Calculated properties

SiO2 with an underlying Si3N4 layer, added Sb atom (bonded to 3 N at 2.11 to 2.43 Å and 1 Si at 2.62 Å; 6.5 Å into the amorphous Si3N4 from the interface) at a Si dangling bond (backed by three N) with Sb in place of the Si (charge -2; 6.5 Å into the amorphous Si3N4 from the interface) in a stack by r²SCAN ΔSCF on HSE06 geometries (remark: atoms' shifts narrowly missed their lab check; one small model of the interface; the defect has rebonded away from its first site) → difference of the Sb 3d binding energy from that of gaseous SbH3 (the solid's counted from the valence band maximum of amorphous Si3N4, and the gas's from the vacuum level) -8.94 eV